Formula; Symmetry; Case; Theory; Result; measured
monoclinic Au₂CdSiSe₃Te; Cm, no. 8; -; hybrid DFT (HSE06); "density 7.013 g/cm³; mean distance to the nearest neighbour 2.433 Å; lattice constant a 8.579 Å; lattice constant b 8.404 Å; lattice constant c 7.234 Å; β of the conventional cell 125.3 °"; -
wurtzite ZnSe; P6₃mc, no. 186; initial structure: wurtzite; DFT (r2SCAN); "density 5.267 g/cm³; mean distance to the nearest neighbour 2.453 Å; lattice constant a 3.999 Å; lattice constant c 6.571 Å; shortest distance from Zn to another atom 2.453 Å"; density = 5.28 g/cm³ (wurtzite), a = 4.003, c = 6.54 Å (wurtzite)
tetragonal Mo₄AlSn; I422, no. 97; -; DFT (r2SCAN); "density 8.660 g/cm³; mean distance to the nearest neighbour 2.452 Å; lattice constant a 6.252 Å; lattice constant c 5.195 Å; mean distance from the Mo site to its 5 nearest neighbours 2.683 Å"; -
tetragonal ZrNH; P4₂/mmc, no. 131; -; DFT (r2SCAN); "density 5.571 g/cm³; mean distance to the nearest neighbour 2.178 Å"; -
rhombohedral Ni₃Al₄; R3̄m, no. 166; -; DFT (r2SCAN); "density 4.704 g/cm³; mean distance to the nearest neighbour 2.398 Å; lattice constant a 3.699 Å; lattice constant c 25.39 Å; mean distance from the Al site to its first shell of neighbours 2.490 Å"; -
trigonal Bi₂InGaC₂O₂; P3m1, no. 156; -; DFT-PBEsol; "density 8.680 g/cm³; mean distance to the nearest neighbour 2.159 Å; lattice constant a 3.562 Å; lattice constant c 11.47 Å; mean distance from the Bi site to its 6 nearest neighbours 2.530 Å"; -
orthorhombic Sr₃Ni₂O₅; Immm, no. 71; -; DFT (r2SCAN); "density 5.599 g/cm³; mean distance to the nearest neighbour 2.100 Å; lattice constant a 3.557 Å; lattice constant b 3.787 Å; lattice constant c 20.27 Å; mean distance from the Ni site to its 4 nearest neighbours 1.910 Å"; -
monoclinic CdBe₂S₃; Cc, no. 9; -; hybrid DFT (HSE06); "density 3.617 g/cm³; mean distance to the nearest neighbour 2.167 Å; lattice constant a 6.322 Å; lattice constant b 11.08 Å; lattice constant c 6.242 Å; β of the conventional cell 107.9 °"; -
MnCoLiAu6; Cm; -; DFT (r2SCAN); "density 14.82 g/cm³; mean distance to the nearest neighbour 2.708 Å; lattice constant a 8.754 Å; lattice constant b 4.070 Å; lattice constant c 8.476 Å; β of the conventional cell 104.8 °"; -
orthorhombic Nb₃Co₄Ge₄; Immm, no. 71; -; DFT (r2SCAN); "density 8.836 g/cm³; mean distance to the nearest neighbour 2.420 Å; lattice constant a 3.762 Å; lattice constant b 6.470 Å; lattice constant c 12.43 Å; mean distance from the Nb site to its first shell of neighbours 2.748 Å"; -
Y4GeBiSe2; Imma; Imma order with 62% unlike pairs; DFT (r2SCAN); "density 6.204 g/cm³; mean distance to the nearest neighbour 2.938 Å; lattice constant a 8.429 Å; lattice constant b 11.95 Å; lattice constant c 8.452 Å"; -
monoclinic Pb₅SnS₆; C2/m, no. 12; -; hybrid DFT (HSE06); "density 7.106 g/cm³; mean distance to the nearest neighbour 2.946 Å; lattice constant a 7.278 Å; lattice constant b 12.61 Å; lattice constant c 7.278 Å; β of the conventional cell 109.5 °"; -
cubic LaNbCo₄; F4̄3m, no. 216; -; DFT (r2SCAN); "density 9.305 g/cm³; mean distance to the nearest neighbour 2.583 Å; lattice constant a 6.937 Å; mean distance from the La site to its 16 nearest neighbours 2.909 Å"; -
Au2AlGaSe4; I222; -; r²SCAN+D3(BJ); "density 6.978 g/cm³; mean distance to the nearest neighbour 2.426 Å; lattice constant a 6.213 Å; lattice constant b 6.652 Å; lattice constant c 9.288 Å; mean distance from the Se site to its 3 nearest neighbours 2.431 Å"; -
monoclinic C₆H₉TlF₃NO; P2₁/c, no. 14; -; r²SCAN+D3(BJ); "density 3.017 g/cm³; mean distance to the nearest neighbour 1.260 Å; lattice constant a 7.944 Å; lattice constant b 8.460 Å; lattice constant c 12.21 Å; β of the conventional cell 92.53 °"; -
hexagonal Al₂SeS; P6̄m2, no. 187; -; r²SCAN+D3(BJ); "density 2.947 g/cm³; mean distance to the nearest neighbour 2.373 Å; lattice constant a 3.647 Å; lattice constant c 16.14 Å; mean distance from the Al site to its 4 nearest neighbours 2.423 Å"; -
B2AsN; P-4m2; -; hybrid DFT (HSE06); "density 4.923 g/cm³; mean distance to the nearest neighbour 1.806 Å; lattice constant a 2.981 Å; lattice constant c 12.59 Å; mean distance from the N site to its 4 nearest neighbours 1.705 Å"; -
cubic Zn₄P; Pm3̄m, no. 221; -; DFT-PBEsol; "density 4.892 g/cm³; mean distance to the nearest neighbour 2.507 Å; lattice constant a 4.631 Å; mean distance from the P site to its 6 nearest neighbours 2.315 Å"; -
tetragonal NbPt₂Al₅; I4/mmm, no. 139; -; DFT (r2SCAN); "density 8.380 g/cm³; mean distance to the nearest neighbour 2.592 Å; lattice constant a 4.074 Å; lattice constant c 14.75 Å; mean distance from the Pt site to its 12 nearest neighbours 2.740 Å"; -
orthorhombic Sn₅Pb₂Si₃; Imm2, no. 44; -; DFT (r2SCAN); "density 5.814 g/cm³; mean distance to the nearest neighbour 2.687 Å; lattice constant a 4.359 Å; lattice constant b 4.445 Å; lattice constant c 32.20 Å; mean distance from the Pb site to its 4 nearest neighbours 2.921 Å"; -
hexagonal Hg₃PdGa₂Al₃; P6̄2m, no. 189; -; DFT-PBEsol; "density 9.220 g/cm³; mean distance to the nearest neighbour 2.698 Å; lattice constant a 7.129 Å; lattice constant c 3.799 Å; mean distance from the Hg site to its 11 nearest neighbours 3.016 Å"; -
monoclinic IrInS₄; P2/m, no. 10; -; DFT (r2SCAN); "density 6.182 g/cm³; mean distance to the nearest neighbour 2.327 Å; lattice constant a 4.520 Å; lattice constant b 3.645 Å; lattice constant c 7.187 Å; β of the conventional cell 99.09 °"; -
tetragonal Ti₄CoGa₃; P4/mmm, no. 123; -; DFT (r2SCAN); "density 6.455 g/cm³; mean distance to the nearest neighbour 2.702 Å; lattice constant a 2.786 Å; lattice constant c 15.23 Å; mean distance from the Ga site to its 14 nearest neighbours 2.946 Å"; -
monoclinic As₂STe₂; P2/m, no. 10; -; r²SCAN+D3(BJ); "density 5.695 g/cm³; mean distance to the nearest neighbour 2.630 Å; lattice constant a 6.704 Å; lattice constant b 3.915 Å; lattice constant c 9.873 Å; β of the conventional cell 100.4 °"; -